First-principles data

CeTe2Br2 (C2/m) | r2SCAN+rVV10 | electron effective mass at 4° from [101] 0.50 m_e | electron effective mass at 4° from [10−1] 15 m_e | effective mass of electrons along the crystallographic b axis 20 m_e
ZnH2Se2O8 (P21/c, No. 14) | r2SCAN meta-GGA | effective mass of electrons along the crystallographic b axis 0.51 m_e | conduction-band effective mass at 12° from the a axis 0.53 m_e | electron effective mass along a direction 12° from the reciprocal axis c* 0.62 m_e
AgAl3As2Se2 (P-4m2, No. 115) | r2SCAN meta-GGA | m_e* in the ab plane 0.17 m_e | electron mass parallel to the c-axis 0.21 m_e
KMnGa2(PO4)3·2H2O (C2/c, No. 15) | r2SCAN+U | electron effective mass along a direction 15° from the reciprocal axis c* 0.45 m_e | effective mass of electrons along the crystallographic b axis 0.47 m_e | conduction-band effective mass at 15° from the a axis 0.52 m_e
Bi2ZnSe4 (C2/m, No. 12) | r2SCAN+rVV10 | effective mass of electrons along the crystallographic b axis 0.16 m_e | effective electron mass at 2° to the c direction 0.30 m_e | effective mass of electrons at an angle of 2° to the normal of the (100) plane 0.65 m_e
NaAg2YBr6 (R3, No. 146) | r2SCAN+rVV10 | m_e* in the ab plane 0.36 m_e | electron mass parallel to the c-axis 0.40 m_e
MgSc2HfO6 (R3, No. 146) | r2SCAN meta-GGA | m_e* in the ab plane 2.9 m_e | electron mass parallel to the c-axis 9.7 m_e
K4BaGe3O9 (C2, No. 5) | r2SCAN meta-GGA | effective mass of electrons along the crystallographic b axis 0.48 m_e | effective electron mass m*_e (⊥ to that direction) 0.46 m_e
tavorite LiNi(SO4)F | r2SCAN+U | effective mass of electrons at an angle of 35° to the normal of the (100) plane 14 m_e | conduction-band effective mass at 40° from the a axis 46 m_e
MgAl2Se4 (R-3m) | r2SCAN+rVV10 | m_e* in the ab plane 0.18 m_e | electron mass parallel to the c-axis 0.34 m_e
Tl3Pu3HfS8 (R-3m, No. 166) | r2SCAN+rVV10 | m_e* in the ab plane 5.6 m_e
InGa2N3 (Cc, No. 9) | r2SCAN meta-GGA | effective mass of electrons at an angle of 4° to the normal of the (100) plane 0.12 m_e | effective electron mass m*_e (⊥ to that direction) 0.13 m_e
CsTl2PbBr5 (Immm, No. 71) | r2SCAN+rVV10 | effective electron mass in the a direction 0.14 m_e | effective mass of electrons along the crystallographic b axis 0.94 m_e | electron mass parallel to the c-axis 1.5 m_e
Mg14FeCrO16 (Pmmm) | r2SCAN+U | effective mass of electrons along the crystallographic b axis 15 m_e | effective electron mass in the a direction 38 m_e
InUBr6 (R-3, No. 148) | r2SCAN+U | m_e* in the ab plane 11 m_e | electron mass parallel to the c-axis 24 m_e
PbAcTaO6 (P-31c, No. 163) | r2SCAN meta-GGA | m_e* in the ab plane 0.46 m_e | electron mass parallel to the c-axis 2.0 m_e
C26H36B10O8 (P-1, No. 2) | r2SCAN+rVV10 | conduction-band effective mass at 26° from the a axis 4.2 m_e | effective mass of electrons at an angle of 16° to the crystallographic b axis 6.1 m_e | electron effective mass at 9° from [111] 14 m_e
Rb4MnF6 (R-3c, No. 167) | r2SCAN+U | m_e* in the ab plane 0.51 m_e | electron mass parallel to the c-axis 0.52 m_e
Rb3Ca(PO4)2 (C2/m) | r2SCAN meta-GGA | electron effective mass at 11° from [101] 0.52 m_e | effective mass of electrons along the crystallographic b axis 5.4 m_e | electron effective mass at 5° from [10−1] 6.1 m_e
Sr4BiAsO (I4mm, No. 107) | r2SCAN+rVV10 | m_e* in the ab plane 0.22 m_e | electron mass parallel to the c-axis 0.98 m_e
GaTiV2O6 (R3, No. 146) | r2SCAN+U | m_e* in the ab plane 4.3 m_e | electron mass parallel to the c-axis 44 m_e
LiAuCl4 (C2/c, No. 15) | r2SCAN+rVV10 | effective electron mass at 10° to the c direction 0.83 m_e | effective mass of electrons at an angle of 10° to the normal of the (100) plane 0.95 m_e | effective mass of electrons along the crystallographic b axis 3.3 m_e
C12H20S6 (I41/a, No. 88) | r2SCAN+rVV10 | m_e* in the ab plane 3.2 m_e | electron mass parallel to the c-axis 13 m_e
KGaSb4 (Pnma) | r2SCAN+rVV10 | effective mass of electrons along the crystallographic b axis 0.085 m_e | effective electron mass in the a direction 0.11 m_e | electron mass parallel to the c-axis 3.2 m_e